Computed values

* CSi4 (space group Imm2): DFT (r2SCAN) mean atomic volume 15.6 Å^3/atom
* AgCu (space group P4/mmm): PET-OMAD-S (machine-learned potential) enthalpy of formation 0.10 eV per atom
* Ag3AlF8 (space group C222), -2% uniaxial strain parallel to [100]: AM05 electronic DOS in a window of about ±0.4 eV centered on the Fermi energy 0.532 states/eV per atom
* ZnInAsS (space group R3m): DFT (PBEsol) shear modulus (VRH average) 26.84 GPa, Hill Young's modulus EH 70.19 GPa, elastic constant C11 100.3 GPa, elastic constant C12 42.11 GPa, elastic constant C13 36.80 GPa, elastic constant C33 115.8 GPa
* NbNi6Ge6 (space group P6/mmm): DFT (r2SCAN) electronic DOS in a window of about ±0.4 eV centered on the Fermi energy 0.607 states/eV per atom, shear modulus (VRH average) 83.12 GPa, Hill Young's modulus EH 215.5 GPa, elastic constant C11 262.0 GPa, elastic constant C12 113.7 GPa, elastic constant C13 116.6 GPa
* HgSnS (space group Cmcm): rev-vdW-DF2 mean atomic volume 26.8 Å^3/atom
* Fe3CoMnNi (space group P4mm), -1.6% biaxial strain parallel to (001): rMS-RPBEl electronic DOS in a window of about ±0.2 eV centered on the Fermi energy 0.906 states/eV per atom, spin polarization near EF -36.20 %, maximum local spin moment 2.898 μ_B
* SrLa2SnO6 (space group R-3): MACE-MPA-0 (machine-learned potential) mean atomic volume 16.3 Å^3/atom